Calculated properties

[rev-vdW-DF2] Mo2S6W, sheet, +4.5% biaxial strain in its plane: directional harmonic mean hole mass ⟨1/m_h*⟩⁻¹ = 1.647 mₑ